DFT results

| Formula | Space group | System | Method | Remark | Result |
|---|---|---|---|---|---|
| ordered Mg0.5Zn0.5S0.625Se0.375 | P3m1 | neutral zinc-site vacancy (site 1 of 4), 48-atom cell | PBEsol | doubtful | net spin moment of the cell 0.221 μB; largest spin moment on one atom 0.118 μB |
| Ti3Si5C8 | P3m1 | carbon-site phosphorus (site 2 of 8), 3.12% P | HSE06 | doubtful | net spin moment of the cell 0.500 μB; largest spin moment on one atom 0.072 μB |
| digallium pentatelluride (Ga2Te5) | I4/m | tellurium-site cobalt (4-fold site), 1 in 20 | PBEsol | - | net spin moment of the cell 1 μB; largest spin moment on one atom 1.121 μB |
| NiWO4 | P2/c | H substituting for O (next to 1 Ni and 2 W), 6.25% H | PBEsol | not the ground state | net spin moment of the cell 7 μB; largest spin moment on one atom 1.450 μB |
| Fe2ZnAl | P4/mmm | neutral zinc-on-iron antisite defect, 32-atom cell | r2SCAN+rVV10 | doubtful | net spin moment of the cell 36.29 μB |
| FrCoF3 | P63/mmc | neutral cobalt-site vacancy, 30-atom cell | r2SCAN+rVV10 | - | net spin moment of the cell 17 μB; largest spin moment on one atom 2.908 μB |
| Cu2MnSiSe4 | Pmn21 | Ga substituting for Si, 1 in 4 | r2SCAN | - | net spin moment of the cell 19 μB; largest spin moment on one atom 4.383 μB |
| SrFeO6I | P312 | iodine-site sulfur, 1 in 6 | r2SCAN | not the ground state | net spin moment of the cell 29 μB; largest spin moment on one atom 4.045 μB |